surface step CH₃CH* + O* → CH₂CH* + OH* on the (0001) face of ruthenium / rev-vdW-DF2 (remark: not checked against measurements) / ΔE_rxn (species adsorbed separately): 0.42 eV
the reaction CH2CH(CH2)O* → CH2CH(CH)O* + H* on Mo(321) / r²SCAN+rVV10//rev-vdW-DF2 (remark: not checked against measurements) / ΔE_rxn (species adsorbed separately): -0.22 eV